Computed values

When WTaAg2 (Imm2, #44) (at p = 6 GPa) is calculated with DFT (r2SCAN), the density of states within about 0.2 eV of the Fermi level is 0.902 states/eV per atom and the mean Fermi velocity is 2.867 10⁵ m/s.
When W2Mo5 (C2/m) is calculated with DFT-PBEsol, the density of states within about 0.2 eV of the Fermi level is 0.567 states/eV per atom.
When Nb3N2 (R-3m) (+3% biaxial strain in the (0001) plane) is calculated with r²SCAN+rVV10, the density of states within about 0.2 eV of the Fermi level is 0.502 states/eV per atom.
When CoAg2Cu (Pmm2, #25) (at p = 3 GPa) is calculated with WC, the density of states within about 0.2 eV of the Fermi level is 0.923 states/eV per atom, the spin polarisation near the Fermi level is -66.47 % and the largest spin moment on one atom is 1.627 μB.
When rock-salt VO (Fm-3m) is calculated with RPBE (remark: not the ground state), the density of states within about 0.2 eV of the Fermi level is 0.972 states/eV per atom, the mean Fermi velocity is 2.146 10⁵ m/s, the spin polarisation near the Fermi level is 72.30 % and the largest spin moment on one atom is 2.019 μB.
We ran DFT-PBE on gamma-Nb4N3 (I4/mmm, #139) (strained +1.2% in shear between [110] and [001]) and found that its density of states within about 0.2 eV of the Fermi level is 0.406 states/eV per atom, its energy relative to the unstrained cell is 0.523 meV/atom and its shear stress is 1.164 GPa.
When Pd2AuIn (Fm-3m, #225) is calculated with vdW-DF-cx, the density of states within about 0.2 eV of the Fermi level is 0.376 states/eV per atom and the mean Fermi velocity is 9.176 10⁵ m/s.
We ran DFT (r2SCAN) on PtNi3Al4 (R3) (remark: doubtful) and found that its density of states within about 0.2 eV of the Fermi level is 0.237 states/eV per atom.
We ran DFT-PBE on Si3C (R3m, #160) (-4.5% uniaxial deformation along [1-100]) and found that its density of states within about 0.2 eV of the Fermi level is 0.223 states/eV per atom, its mean Fermi velocity is 7.840 10⁵ m/s, its energy relative to the unstrained cell is 8.903 meV/atom and its uniaxial stress, positive in tension is -4.868 GPa.
When Y2NiAlO6 (R-3) (-2% biaxial strain in the (0001) plane) is calculated with DFT-PBEsol, the density of states within about 0.2 eV of the Fermi level is 0.333 states/eV per atom, the spin polarisation near the Fermi level is 100 %, the largest spin moment on one atom is 0.731 μB, the energy relative to the unstrained cell is 11.29 meV/atom and the mean in-plane stress, positive in tension is -8.752 GPa.
We ran DFT-PBEsol on HfNbC2 (P4/mmm, #123) (+1.5% isotropic strain within the (001) plane) and found that its density of states within about 0.2 eV of the Fermi level is 0.301 states/eV per atom, its mean Fermi velocity is 7.066 10⁵ m/s, its energy relative to the unstrained cell is 10.70 meV/atom and its mean in-plane stress, positive in tension is 9.574 GPa.
We ran WC on orthorhombic Cu2GeSe3 (Imm2) and found that its density of states within about 0.2 eV of the Fermi level is 0.153 states/eV per atom.
We ran DFT-PBEsol on SrNi2Ge2 (I4/mmm) and found that its density of states within about 0.2 eV of the Fermi level is 0.634 states/eV per atom.
We ran MS2 on SnMoTe4 (P2/m, #10) and found that its density of states within about 0.2 eV of the Fermi level is 0.649 states/eV per atom.
We ran MS2 on HfSi3C2Ge2 (P3m1, #156) (at p = 4 GPa) and found that its density of states within about 0.2 eV of the Fermi level is 0.257 states/eV per atom.
When Fe2Pt3Co3 (P4mm) (+0.8% biaxial strain in the (001) plane) is calculated with DFT-PBEsol, the density of states within about 0.2 eV of the Fermi level is 0.854 states/eV per atom, the spin polarisation near the Fermi level is -38.40 %, the largest spin moment on one atom is 2.909 μB and the mean in-plane stress, positive in tension is 2.293 GPa.
We ran DFT-PBE on ordered Hf0.5Ti0.5 (Cmmm, #65) and found that its density of states within about 0.2 eV of the Fermi level is 1.942 states/eV per atom.
When Cr2W3N5 (P-6m2, #187) is calculated with DFT (LDA), the density of states within about 0.2 eV of the Fermi level is 0.699 states/eV per atom.
When CoPt3Si4 (Pm, #6) (strained +4.5% in shear between [010] and [001]) is calculated with DFT (r2SCAN), the density of states within about 0.2 eV of the Fermi level is 0.250 states/eV per atom.
We ran DFT-PBE on Hf2CN (R-3m, #166) (+1% isotropic strain within the (11-20) plane) and found that its density of states within about 0.2 eV of the Fermi level is 0.226 states/eV per atom, its mean Fermi velocity is 8.944 10⁵ m/s, its energy relative to the unstrained cell is 4.054 meV/atom and its mean in-plane stress, positive in tension is 5.399 GPa.
When Sr2PtO2S2 (Imm2, #44) (at p = 6 GPa) is calculated with r²SCAN+rVV10 (remark: doubtful), the density of states within about 0.2 eV of the Fermi level is 0.062 states/eV per atom.
We ran DFT-PBE on ZrNbMo2Si4 (Pmmm, #47) (keeping the ZrNbTi2Si4 lattice) and found that its density of states within about 0.2 eV of the Fermi level is 0.704 states/eV per atom.
We ran DFT-PBEsol on ordered NiGe0.25Si0.75 (Pm, #6) (+1.5% isotropic strain within the (001) plane) and found that its density of states within about 0.2 eV of the Fermi level is 0.270 states/eV per atom.
When RbGaCuAs2 (P-4m2) (at 4 GPa) is calculated with DFT-PBE (remark: doubtful), the density of states within about 0.2 eV of the Fermi level is 0.206 states/eV per atom.